Calculated properties

With r²SCAN on r²SCAN+rVV10 geometries, we obtain for an N atom (in C2H11AlHfN3; bonded to 2 H and Hf; accepting an H bond from N) of the adsorbed product of the step Hf-N-H* + AlMe3 → Hf-N-AlMe2* + CH4 (earlier: HfCl4 binds at N-H and loses Cl as HCl, then NH3 replaces the grafted group's Cl with NH2, releasing HCl (three times)) on β-Si$_3$N$_4$(0001) (6.0 NH$_2$/nm², 6.0 NH/nm²) (surface concentration Γ = 0.67 nm⁻²) (remark: the product may have lower forms) a Bader atomic charge q(N) in the electronic ground state of -1.37 e, a N Bader charge (core-hole state, incl. hole charge) of -1.25 e and an increase in the adsorbate's Bader electron population with the core hole (an overestimate of the charge transfer) of 0.19.
Calculations on an N atom (in C6H15HfN2; bonded to 2 C and Hf; accepting an H bond from O) of the adsorbed product of the step O-Hf(NEtMe)3* → O-Hf(NEtMe)(NMeCHMe)* + HNEtMe (earlier: Hf(NEtMe)4 binds at O-H and loses NEtMe as HNEtMe) on OH-terminated α-cristobalite SiO$_2$(101) bearing 4.9 single Si–OH groups per square nanometer (surface concentration Γ = 0.61 nm⁻²) with r²SCAN on r²SCAN+rVV10 geometries (remark: the product may have lower forms) yield a Bader atomic charge q(N) in the electronic ground state of -1.29 e, a N Bader charge (core-hole state, incl. hole charge) of -1.20 e and an increase in the adsorbate's Bader electron population with the core hole (an overestimate of the charge transfer) of 0.18.
Calculations on interstitial N next to interstitial N in wurtzite AlN (space group P63mc) (charge +2) with DFT (r2SCAN) yield a mean Bader charge per atom for 2 N atoms lying 0.6 Å from the defect center of -0.41 e, a Bader charge on a single N atom at 1.7 Å from the defect centre of -1.36 e, a Bader charge on a single N atom at 1.8 Å from the defect centre of -1.30 e, a Bader charge on a single Al atom at 2.0 Å from the defect centre of 2.38 e, a Bader charge on a single Al atom at 2.3 Å from the defect centre of 2.39 e and a mean Bader charge per atom for 2 Al atoms lying 2.7 Å from the defect center of 2.40 e.